DFT results

1. the gas-phase reaction AsH2(OMe) → AsH3 + HCHO: ωB97M(2)//PBE0-D3(BJ) (remark: not checked against measurements) ΔH^‡(298 K), single step 297.6 kJ/mol
2. gas-phase reaction Sn(tBu)(NMe2)3 → SnH(tBu)(NMe2)2 + MeN=CH2: r2SCAN-D4//PBE0-D3(BJ) (remark: not checked against measurements) ΔH^‡(298 K), single step 203.9 kJ/mol
3. gas-phase reaction Sb(SiMe3)3 + H2O → Sb(SiMe3)2(OH) + SiHMe3: ωB97M-V//PBE0-D3(BJ) (remark: not checked against measurements; the barrier from the reactants' complex may be much higher) one-step activation enthalpy at 298 K relative to the separated reactants 230.8 kJ/mol, ΔG‡ (298 K, 1 bar), one step, relative to separated reactants 270 kJ/mol, ΔG‡ (500 K, 1 bar), one step, relative to separated reactants 299 kJ/mol, ΔG‡ (700 K, 1 bar), one step, relative to separated reactants 328 kJ/mol
4. gas-phase reaction HfCp(OiPr)3 → HfCp(OH)(OiPr)2 + propene: ωB97M(2)//PBE0-D3(BJ) (remark: not checked against measurements) ΔH^‡(298 K), single step 261.7 kJ/mol